CCSD(T)//ωB97X-D3(BJ) gives electron-induced dipolar dissociation (DD) of an isolated CaBr molecule into Ca⁺ and Br⁻ (remark: not checked against measurements) a thermodynamic threshold (T = 0 K) of 6.32 eV.